Fe-langasite Fe3O14Si2Sr3Ta by r2SCAN+U and HSE06 (remark: signs depend on the cell's orientation) → piezoelectric charge coefficient d11 -7.3 pC/N, piezoelectric charge coefficient d14 -1.7 pC/N